Simulation summary

Ga4Al2P3As3 [P3m1], uniaxial strain ε = +1% along [11-20] / r2SCAN / average strain perpendicular to the loading direction -0.222 %
TiZrS4 [P3m1], uniaxial strain ε = +1.5% along [11-20] / PBE+D3(BJ) / average strain perpendicular to the loading direction -0.296 %
Ge2Si [P3m1], uniaxial strain ε = -2% along [11-20] / r2SCAN / average strain perpendicular to the loading direction 0.328 %
HgZnS2 [P3m1], +0.8% uniaxial strain along [0001] / PBE / average strain perpendicular to the loading direction -0.247 %
Ga4Se3S [P3m1], uniaxial strain ε = -1% along [1-100] / PBE+D3(BJ) / average strain perpendicular to the loading direction 0.250 %
W3Mo5N8 [P-3m1], -1% uniaxial strain along [1-100] / r2SCAN / average strain perpendicular to the loading direction 0.249 %
KSrCO3F [P-6m2], uniaxial strain ε = +1.5% along [0001] / PBEsol / average strain perpendicular to the loading direction -0.215 %
NbW2Mo3S6Se6 [P-62m], uniaxial strain ε = -3% along [0001] / rev-vdW-DF2 / average strain perpendicular to the loading direction 0.195 %
dolomite-type BaB2TiO6, uniaxial strain ε = +2% along [0001] / PBEsol / average strain perpendicular to the loading direction -0.403 %
W3MoSe7Te [P3m1], uniaxial strain ε = +1% along [1-100] / rev-vdW-DF2 / average strain perpendicular to the loading direction -0.211 %
LuAuGe [P63mc], uniaxial strain ε = -0.5% along [0001] / PBE / average strain perpendicular to the loading direction 0.103 %
Ni6Al7In2 [R3], uniaxial strain ε = +2.4% along [1-100] / PBE / average strain perpendicular to the loading direction -0.554 %